MgZnMo2O8 (No. 3)
functional: GGA-PBEsol
calculated density: 5.225 g/cm^3
mean nearest-neighbour distance: 1.858 Å
lattice constant a: 4.682 Å
length of lattice vector b: 5.700 Å
unit cell dimension c: 4.878 Å
angle β between the conventional lattice vectors a and c: 90.01 °

NbVF6 (No. 139)
functional: BEEF-vdW
density of electronic states g(E) within roughly 0.4 eV on either side of the Fermi level: 0.495 states/eV per atom
largest atomic spin magnetic moment: 2.398 μ_B

Cr2Pd3Pt3 (No. 69), nonmagnetic calculation
functional: N12
remark: doubtful: it includes the strain energy of another functional's geometry
energy relative to the FM-initialized state: 627.8 meV per Cr atom

C14H8N2Se3 (Pca21), at 4 GPa
functional: rVV10
average electron effective mass: 2.17 m_0

WSTe (No. 10)
functional: r²SCAN
density of electronic states g(E) within roughly 0.2 eV on either side of the Fermi level: 0.337 states/eV per atom

Li8Hg (No. 139)
functional: AM05
mean atomic volume: 18 Å3/atom

C4H6O2 (P21/c)
functional: r²SCAN+D4
remark: doubtful: the cell isn't fully relaxed
hole conductivity effective mass (directional harmonic mean): 4.722 m_0

VWMoMn (No. 131)
functional: OFR2
formation energy per atom: -0.1 eV/atom

W3GaC2 (P63/mmc)
functional: GAM
formation energy per atom: 0.4 eV/atom

Mg2ZrNi4Ge (No. 123)
functional: MACE-MPA-0 (machine-learned potential)
C44: 49.04 GPa
ν_H: 0.345
longitudinal sound velocity v_l (polycrystalline): 4.954 km/s
polycrystalline transverse sound velocity: 2.409 km/s
Debye characteristic temperature from elastic data: 332.4 K

La2Fe4RhB4 (No. 69)
functional: DFT-LDA
calculated E_gap: 0.0 eV

ZrTiFe2Ir2Si2 (P-4m2)
functional: r²SCAN
formation energy per atom: -0.6 eV/atom

Hg3BeSTe3 (No. 160)
functional: MACE-MPA-0 (machine-learned potential)
remark: without LO-TO splitting
highest optical phonon frequency at Γ: 439 cm-1

In3Al3As4P2 (No. 8), at 2 GPa
functional: r²SCAN
average electron effective mass: 0.19 m_0

Cr4Al2SiC (No. 187), at 6 GPa
functional: MACE-MPA-0 (machine-learned potential)
mean atomic volume: 12 Å3/atom

Ag2CdSnSSe3 (No. 39)
functional: r²SCAN
formation energy per atom: -0.4 eV/atom

MgZrF6 (magnesium fluorozirconate) (No. 123), under biaxial strain of +1.6% in the (001) plane
functional: HSE
calculated min. direct gap: 2.273 eV

Au8Cd3 (No. 12), keeping the Au8Ag3 lattice
functional: AM05
density of electronic states g(E) within roughly 0.4 eV on either side of the Fermi level: 0.272 states/eV per atom

Li4OBr2 (I4/mmm), +1% biaxial strain in the (110) plane
functional: AM05
mean atomic volume: 15 Å3/atom

CaBi4O6Br2 (No. 139)
functional: BEEF-vdW
density of electronic states g(E) within roughly 0.4 eV on either side of the Fermi level: 0.210 states/eV per atom

W2Cr3N5 (No. 187)
functional: PET-OMat-S (machine-learned potential)
lowest ω_opt(Γ) (< 0 if imaginary): 46.21 cm-1

Be4Mg2SeTe5 (No. 8), at 2 GPa
functional: GGA-PBEsol
mean atomic volume: 24 Å3/atom

C2H3N (ethanenitrile) (No. 14), at 6 GPa
functional: DD-r²SCANH
calculated min. direct gap: 9.510 eV

Nb6C3N (No. 146)
functional: r²SCAN
mean atomic volume: 13 Å3/atom